First-principles data

amorphous ternary oxide containing gallium and zinc in a mole ratio of 1 to 1, 36 Ga atoms, defect-free, quenched sample 8; r2SCAN (remark: not checked against measurements; a learned potential made the glass); mean initial-state Ga 1s BE shift of the 28 atoms with 4 O nearest neighbors (vs. the overall Ga mean): 0.05 eV; mean initial-state Ga 1s BE shift of the 8 atoms with 5 O nearest neighbors (vs. the overall Ga mean): -0.17 eV